| Crystal | Space group | Functional | Average volume per atom [Å3/atom] |
|---|---|---|---|
| LaCu2HgSi | I4mm | PBEsol | 18.6 |